Simulation summary

YLuB4C4 (space group P4/m) by PET-MAD-S 1.6 (machine-learned potential) => volume per atom 10 Å3/atom
AgCuCoIn (space group F-43m), at 10 GPa by DFT-PBEsol => volume per atom 14 Å3/atom